compound, space group, case, method, remark, result
CsNaO8I2, R-3m, -, PBEsol, doubtful, directional harmonic mean hole mass ⟨1/mh*⟩⁻¹ 4.519 m0
InMg6LiO8, P4/mmm, -, PBE, doubtful, directional harmonic mean hole mass ⟨1/mh*⟩⁻¹ 1.549 m0
P2Se5, Fdd2, -, optB88-vdW, doubtful: the gap is so narrow that the bands may be inverted, directional harmonic mean hole mass ⟨1/mh*⟩⁻¹ 0.960 m0
zinc-blende SiGe, -, -, r²SCAN, -, directional harmonic mean hole mass ⟨1/mh*⟩⁻¹ 0.157 m0; VRH shear modulus G 64.29 GPa; E_Hill 154.0 GPa; single-crystal elastic constant C11 149.0 GPa; single-crystal elastic constant C12 52.75 GPa
Zn2SeTe, Pm, -0.75% biaxial strain in the (001) plane, r²SCAN, -, directional harmonic mean hole mass ⟨1/mh*⟩⁻¹ 0.256 m0; elastic strain energy 1.260 meV per atom; mean in-plane stress (negative in compression) -0.903 GPa
Li2BiNbO6, R3, +1% biaxial strain in the (10-10) plane, PBE, doubtful, directional harmonic mean hole mass ⟨1/mh*⟩⁻¹ 2.447 m0
GeSi5C6, P3m1, at 2 GPa, PBE, -, directional harmonic mean hole mass ⟨1/mh*⟩⁻¹ 0.611 m0
MoW2S5Se, Cm, +2% uniaxial strain along [010], PBE+D3(BJ), -, directional harmonic mean hole mass ⟨1/mh*⟩⁻¹ 0.646 m0; elastic strain energy 4.510 meV per atom; axial stress under uniaxial loading (tensile positive) 4.075 GPa
SnHf3O8, Immm, -, LAK, -, directional harmonic mean hole mass ⟨1/mh*⟩⁻¹ 1.832 m0
SbFeO3, R3m, +1.5% uniaxial strain along [0001], r²SCAN, -, directional harmonic mean hole mass ⟨1/mh*⟩⁻¹ 1.396 m0; maximum local spin moment 3.978 μB; elastic strain energy 0.932 meV per atom; axial stress under uniaxial loading (tensile positive) 1.782 GPa
Cd2ZnF2Br4, Pmmm, -, LDA, -, directional harmonic mean hole mass ⟨1/mh*⟩⁻¹ 1.011 m0; relative energy vs. I4/mmm ordering -16.62 meV per atom
BaO6BrCl, Cc, "+2.4% biaxial strain in the (010) plane, other dimensions held", PBEsol, doubtful, directional harmonic mean hole mass ⟨1/mh*⟩⁻¹ 5.573 m0